Compound  System  Functional  Remark  Effect of solute on work of separation, per solute atom, Rice-Wang (positive = cohesion-enhancing, negative = embrittling), ground-state solute site on either fracture surface [eV]
Co solute atom in the Σ9 (114)/[1-10] symmetric tilt GB of face-centred cubic Rh  one solute atom per 1.23 nm²  RPBE  only its sign in r2SCAN was checked against measurements; the fracture surfaces are metastable  -0.10